{"compound": "HfO2(-111) (monoclinic, clean surface)", "system": "band of the symmetric C-H stretch of CH3 bonded to Si (the higher in wavenumber of 2 such; 2 modes per cell) at the reacting site after the step SiMe3Cl → SiMe3* + Cl*, 1.3 nm² cell", "method": "r²SCAN+rVV10", "remark": "such values missed their lab check in r2SCAN+rVV10; the product may have lower forms", "harmonic vibrational frequency of the band's lowest mode [1/cm]": 2999, "maximum harmonic wavenumber among the band's modes [1/cm]": 3013}
{"compound": "amorphous In-Ga oxide (In:Ga = 1:2)", "system": "In atom (bonded to 5 O; 3.64 Å from the defect) at interstitial H (charge +1; as a hydroxyl; nearest metals Ga at 2.4 Å, Ga at 2.5 Å, In at 2.5 Å, Ga at 2.6 Å and In at 2.8 Å)", "method": "DFT-r2SCAN", "remark": "not checked against measurements; a learned potential made the glass; without the cell's charged background, about 0.2 eV higher per unit of positive charge; with the core hole its sign may differ", "In 1s XPS binding energy shift (initial-state approximation) referenced to the mean of all In sites in the defect-free film [eV]": -0.09, "defect-induced initial-state shift in the In 1s binding energy of the same atom [eV]": 0.17}
{"compound": "diffusion of the Mo self-interstitial along the coincidence interface of tetragonal MoSi2(110) with N-terminated wurtzite AlN(000-1)", "system": "matched at 4:9 surface cells, rotated by 0.1°, AlN strained by -2.8% and -3.1%", "method": "RPBE", "remark": "the same calculation in r2SCAN missed its lab check; an idealized interface; the defect's lowest form includes an antisite, and might come apart", "point-defect segregation energy from bulk MoSi2 (negative if exothermic) [eV]": -6.50}
{"compound": "TiN(111) with NH adsorbed at 100% of the lattice positions that the next N atoms would occupy", "system": "adsorbed product of the step N-H* + AlCl3 → N-AlCl2* + HCl, coverage 1.08 per nm²", "method": "r²SCAN on r²SCAN+rVV10 geometries", "remark": "an idealized termination; the product may have lower forms", "work function of the adsorbate-covered surface [eV]": 4.44}
{"compound": "silicon-rich amorphous SiN:H containing 13 at.% hydrogen (modeled as Si52N56H16)", "system": "reaction Si-H + HCl → Si-Cl + H2 of one molecule with one Si-H bond, at one 1.48 Å bond picked as typical, with the attacked Si bonded to 1 H, 2 N and 1 Si, and the leaving H to 1 Si, at the transition state", "method": "r²SCAN+rVV10", "remark": "the glass is a bond-switching model; the highest of 2 saddles; a higher saddle may lie on the way", "q_Bader(attacked Si) [e]": 1.74, "QTAIM charge of the leaving H atom [e]": -0.06, "AIM charge on the chlorine atom from the reactant molecule [e]": -0.73, "partial charge (Bader) on the transferred H [e]": 0.04}
{"compound": "HBr adsorbate on hydroxylated α-phase Al2O3(0001) with surface densities of 5.1 nm⁻² terminal OH and 5.1 nm⁻² bridging OH", "system": "coverage 0.73 per nm², intact", "method": "ωB97M-V//r²SCAN+rVV10", "remark": "not checked against measurements; at best metastable, as a reacted form is lower in r2SCAN+rVV10", "ΔE_ads (negative means binding) [eV]": -0.27}
{"compound": "cubic Y2O3", "space_group": "Ia-3", "system": "nitrogen-silicon pair (N_{O}–Si_{Y}), charge +3, spin 1/2, on the Y site with 6 O at a mean 2.28 Å, about C1 symmetry, nucleus: N with 1 O at 1.38 Å, 1 Si at 1.81 Å and 1 Y at 2.48 Å, part of the defect and with the most spin", "method": "DFT-HSE06", "principal component of A(¹⁴N) with the smallest absolute value [MHz]": -4.99, "¹⁴N A-tensor eigenvalue of intermediate magnitude [MHz]": -6.88, "largest-magnitude principal component of the nitrogen-14 hyperfine interaction [MHz]": 110, "core polarisation term of the ¹⁴N isotropic HFCC [MHz]": -38.5}
{"compound": "a 4-atom Sn cluster on monolayer MoSe2", "system": "lowest form found, unreacted with the surface", "method": "r²SCAN+rVV10 in VASP", "remark": "this method missed its lab check; a much lower form may have been missed; the heaped form may be barely stable, or a saddle; the flat form isn't level", "binding energy per atom relative to free atoms (positive = bound) [eV]": 2.48}